First-principles data

| Formula | Symmetry | Functional | Remark | Result | measured |
|---|---|---|---|---|---|
| Ra2AuSb | Fm-3m | r2SCAN | - | heat of formation -1.0 eV/atom | - |
| TlCuFeS2 | Cc | r2SCAN | - | density 6.45 g/cm^3; energy above the convex hull of competing phases 85 meV atom⁻¹; cohesive energy of the solid 3.70 eV/atom | - |
| W3Mn3Be2B | P-62m | r2SCAN | - | heat of formation -0.2 eV/atom | - |
| La3Rh3CdPb2 | Amm2 | r2SCAN | - | net magnetization 0.0 μB per atom | - |
| AcAuSn | P63mc | r2SCAN | - | density 10.35 g/cm^3; energy above the convex hull of competing phases -125 meV atom⁻¹; cohesive energy of the solid 4.34 eV/atom; DOS at E_F 0.22 per eV per atom | - |
| Nb2Pb15Se3 | P-6m2 | r2SCAN | - | net magnetization 0.0 μB per atom | - |
| Ag2ZnZr2F14 | C2/m | DD-r²SCANH with spin-orbit coupling | - | DD-r2SCANH minimum direct gap minus fundamental gap 0.40 eV | - |
| Na3Pd2Hg3 | I-42d | r2SCAN | - | average volume per atom 20 Å³/atom | - |
| LiLa2RuO6 | R-3 | r²SCAN+rVV10 | - | heat of formation -2.8 eV/atom | - |
| YOs4B4 | P42/nmc | PBE | - | heat of formation -0.3 eV/atom | - |
| V5O12 | Imm2 | r2SCAN | - | average volume per atom 12 Å³/atom | - |
| BaCdSi2O6 | C2/c | HSE06 | - | calculated lowest direct bandgap 5.48 eV | - |
| U3Sb2N3 | P4/nmm | r2SCAN | the magnetic order is undecided | net magnetization 0.6 μB per atom | - |
| LiTl | Pm-3m | PBE | - | heat of formation -0.2 eV/atom | formation enthalpy -53.6 kJ/mol (β-brass type, 298 K) |
| Cs3NiO2(CO3) | P-1 | r²SCAN+U | - | net magnetization 0.0 μB per atom | - |
| MnSb2 | I212121 | r²SCAN+rVV10 | - | average volume per atom 28 Å³/atom | - |